Simulation summary

Compound, Symmetry, Functional, Calculated bandgap [eV]
ordered MgSe0.2S0.4Te0.4, "Imm2, no. 44", MS0, 2.6